We ran r2SCAN on YHfPd4Al2 in P-6m2 and found that its resistivity times mean free path along worst axis is 20.2 ×10⁻¹⁶ Ω m².

We ran r2SCAN+U on KCu2UBr8 in P-1 and found that its volume is 34.1 Å³/atom.